First-principles data

[DFT-PBEsol] PtNiGeSi (P21/m): lattice constant a = 5.308 Å, unit cell dimension b = 3.543 Å, lattice parameter c = 5.992 Å, D_calc = 10.45 g/cc, avg. NN distance r_NN = 2.361 Å, cell angle beta (conventional cell) = 90.12 degrees
[DFT-PBEsol] Ag3Cd3Sn2 (Pmm2): lattice constant a = 4.616 Å, unit cell dimension b = 5.951 Å, lattice parameter c = 6.018 Å